Simulation summary

1. Al5Ni2Zr (space group I4/mmm, no. 139): r2SCAN meta-GGA resistivity at 300 K 14.0 μΩ cm
2. Nb4KO6 (space group P4/mmm, no. 123): r2SCAN meta-GGA resistivity at 300 K 54.8 μΩ cm
3. Au3Lu2K (space group P4/mmm, no. 123): DFT (PBEsol) resistivity at 300 K 37.0 μΩ cm
4. AlZnNi2 (space group Fm-3m, no. 225): r2SCAN meta-GGA resistivity at 300 K 6.2 μΩ cm
5. Th3AlSi3H2 (space group P-62m): r2SCAN meta-GGA resistivity at 300 K 111.4 μΩ cm
6. Fe4Ti3Si (space group P4/mmm, no. 123): DFT (PBEsol) resistivity at 300 K 16.1 μΩ cm
7. BePd2Mg (space group P4/mmm, no. 123): r2SCAN meta-GGA resistivity at 300 K 5.3 μΩ cm
8. CuSrGe (space group P-6m2, no. 187): r2SCAN meta-GGA resistivity at 300 K 22.7 μΩ cm